Calculated properties

[r2SCAN] tetragonal Hf2Ta2CN3 (P4mm, #99): density = 14.26 g/cm³, mean distance to the nearest neighbour = 2.200 Å, lattice constant a = 3.159 Å, lattice constant c = 9.022 Å, mean distance from the Ta site to its 6 nearest neighbours = 2.241 Å
[PBEsol] Cu3InRh2O6 (C2/m): density = 6.882 g/cm³, mean distance to the nearest neighbour = 1.888 Å, lattice constant a = 5.453 Å, lattice constant b = 9.466 Å, lattice constant c = 5.971 Å, β of the conventional cell = 108.0 °